First-principles data

amorphous phase of In-Ga-Zn-O with 4:2:3 cation stoichiometry, O atom (bonded to 2 In, 1 Ga and 1 Zn; 3.97 Å from the defect) at interstitial H (charge -1; as a hydroxyl; nearest metals Zn at 2.7 Å, Ga at 2.7 Å, Zn at 2.7 Å, In at 2.8 Å and In at 3.0 Å)
functional: DFT-r2SCAN
remark: such values missed their lab check; a learned potential made the glass; metals trap two of the electrons, and in HSE06 such forms are almost never as stable as charge +1; includes a lasting rearrangement of the glass; the sign means little, as η is near 1
¹⁷O C_Q: 1.30 MHz
EFG asymmetry parameter η: 0.91

pristine NiAl(110), MoCl5 adsorbed on a full inhibitor layer of aniline (bound by aniline → C6H6N* + ½ H2; 4.3 per nm²), cell footprint 0.92 nm², gas pressure set to 10 Pa
functional: transition-state theory on r2SCAN+rVV10
remark: not checked against measurements; the adsorbed precursor is ionized, so this holds only at about one per cell; with estimated vibrations
log10 of the fractional coverage of physisorbed or chemisorbed intact molecules in equilibrium with the gas at 400 °C, not counting reactions: -6.0

zinc blende AlN with Ca on 33.3% of the cation sites and Ta on 16.7% of the cation sites, stress-free, one quasi-random Al24Ca16Ta8N48 cell
functional: DFT-PBEsol
remark: not checked against measurements
unit-cell parameter a: 4.722 angstrom

F* on AlN(101̄0) (1 OH per top-layer Al, 1 H per top-layer N), θ = 1.08 nm⁻²
functional: r2SCAN+rVV10
remark: the surface is metastable, as it has a lower form; a bond of the surface opens
adsorbate net charge from Bader analysis: -0.90 e
adsorption-induced vacuum level shift: -0.17 eV
modulus of the adsorbate's Hirshfeld-projected spin magnetic moment: 0.00 Bohr magnetons

gaseous Cu(OAc), name: (acetato)copper
functional: binary-encounter-Bethe (BEB) theory on Hartree-Fock orbitals with an ωB97M-V threshold
remark: not checked against measurements; its ionization threshold is unsure; Hartree-Fock's electronic state may differ from DFT's
Maxwellian-averaged ionization rate coefficient at an electron temperature of 2 eV: 1.7e-16 m³/s
Maxwellian-averaged ionization rate coefficient at an electron temperature of 3 eV: 1.4e-15 m³/s
Maxwellian-averaged ionization rate coefficient at an electron temperature of 5 eV: 9.9e-15 m³/s
Maxwellian-averaged ionization rate coefficient at an electron temperature of 10 eV: 5.7e-14 m³/s

O_i in a-In-Ga-Zn-O (In:Ga:Zn = 2:1:3), at a site where it rests at charge 0 as a peroxide ion, with O bonded to In at 2.16 Å, In at 2.25 Å, In at 2.29 Å, and O bonded to Zn at 2.07 Å, Zn at 2.10 Å
functional: DFT-HSE06
remark: a learned potential made the glass; not checked against measurements, and a related check on crystals missed; one site in one model; includes a lasting rearrangement of the glass
(0/2−) charge transition level above the VBM: 1.46 eV

Pt3Ga (space group P4/mbm), r2SCAN structure
functional: DFT-HSE06
a-axis ρ₀λ figure of merit in the constant-mean-free-path approximation: 13.3 ×10⁻¹⁶ Ω m²
ρλ along the c axis at constant λ: 20.2 ×10⁻¹⁶ Ω m²
ratio λ/⟨σ⟩ of mean free path to direction-averaged conductivity (constant λ): 15.0 ×10⁻¹⁶ Ω m²

amorphous In-Ga-Zn oxide (In:Ga:Zn = 5:1:3), O atom (neighbours In at 2.11 Å (which has 6 O), In at 2.12 Å (6 O), In at 2.21 Å (6 O)), defect-free, quenched sample 1, 1 eV broadening, energy scale calibrated to ZnO's measured peak
functional: r2SCAN with half a core hole
remark: such values missed their lab check; a learned potential made the glass
O K-edge absorption threshold (taken at a cross-section of 0.25 Mb): 530.94 eV
intensity-weighted mean energy of the O K-edge absorption (528–548 eV): 538.60 eV
X-ray absorption peak energy Ep (O K edge, 1st of 4 peaks): 532.6 eV
photon energy of O K-edge absorption peak 2 of 4: 539.7 eV
energy of the 3rd of 4 peaks in the O K-edge XAS spectrum: 543.6 eV
4th peak energy in O K-XANES (of 4 peaks): 547.1 eV